At the HISS level, gallium-site strontium (Sr_{Ga}) in beta-Ga2O3 (at the Ga site with 6 O neighbors (average distance 2.00 Å), spin moment 1 μB in the +2 charge state and 2 μB in the +1 charge state) (remark: the same atoms are lower as another defect; the spin is unsure; may be a broken-symmetry spin state; the carrier's state changes on the way, so the curve is extrapolated; such barriers missed their lab check, and real ones can be far lower) shows a Marcus capture barrier (electron capture at charge +2) of 2.11 eV.

According to DFT-r2SCAN, C on O's site next to La on Hf's site in monoclinic HfO2 (P21/c) (on the O site with 4 Hf neighbours at a mean 2.20 Å, net spin 0 μB at charge -1 and 1 μB at charge -2, in a metastable form at charge -2) (remark: a lower electronic state was found; other motions may carry the capture; the host also self-traps holes; from an extrapolated curve; such barriers missed their lab check, and real ones can be far lower) has a Marcus capture barrier (hole capture at charge -2) of 0.08 eV.

According to DFT-r2SCAN, aluminum-site tantalum (Ta_{Al}) in sapphire (Al2O3) (net spin moment: 3 μB for charge -1, 2 μB for charge -2) (remark: one vibration describes it poorly; from an extrapolated curve; such barriers missed their lab check, and real ones can be far lower) has a Marcus capture barrier (electron capture at charge -1) of 0.57 eV and a Marcus capture barrier (hole capture at charge -2) of 1.91 eV.

According to HISS, gold at a substitutional site (Au_{C}) in C (Fd-3m) (net spin moment: 1 μB for charge +2, 2 μB for charge +1) (remark: the spin is unsure; such barriers missed their lab check, and real ones can be far lower) has a Marcus capture barrier (hole capture at charge +1) of 0.34 eV.

According to HISS, Au on Si's site next to interstitial Si in diamond cubic Si (Fd-3m) (net spin 1 μB at charge 0 and 0 μB at charge -1, in a metastable form at charge 0) (remark: it has rearranged away from the named sites; one charge is never the lowest (negative U); other motions may carry the capture; one vibration describes it poorly; such barriers missed their lab check, and real ones can be far lower) has a Marcus capture barrier (hole capture at charge -1) of 0.11 eV.

At the HISS level, the carbon interstitial (C_{i}) in monoclinic ZrO2 (P2_1/c) (net spin moment: 0 μB for charge +4, 1 μB for charge +3, metastable defect configuration for charge +3) (remark: one charge is never the lowest (negative U); other motions may carry the capture; such barriers missed their lab check, and real ones can be far lower) shows a Marcus capture barrier (electron capture at charge +4) of 0.03 eV.

According to DFT-r2SCAN, oxygen-site selenium (Se_{O}) in bixbyite In2O3 (Ia-3) (net spin moment: 1 μB for charge +3, 0 μB for charge +2, metastable defect configuration for charge +3) (remark: it has rearranged away from the named sites; one charge is never the lowest (negative U); one charge would lose its carrier to a band; the host also self-traps holes; from an extrapolated curve; such barriers missed their lab check, and real ones can be far lower) has a Marcus capture barrier (hole capture at charge +2) of 0.50 eV.